DFT results

Compound & Space group & Case & Functional & Result \\
\hline
NiAl$_{2}$ & C2/m & -2.25% (001) biaxial strain & PBE & near-Fermi-level density of states (DOS, window half-width ≈ 0.2 eV) 0.333 states/eV per atom \\
δ-Al$_{3}$Ni$_{2}$ & - & - & PBEsol & near-Fermi-level density of states (DOS, window half-width ≈ 0.2 eV) 0.268 states/eV per atom \\
AuSbAsBr & R3m & in the AuSbAsI lattice & PBEsol & near-Fermi-level density of states (DOS, window half-width ≈ 0.2 eV) 0.682 states/eV per atom; mean Fermi speed 4.680 10⁵ m/s \\
Rb$_{3}$Bi$_{2}$ & C2/c & - & PBE & near-Fermi-level density of states (DOS, window half-width ≈ 0.2 eV) 0.999 states/eV per atom \\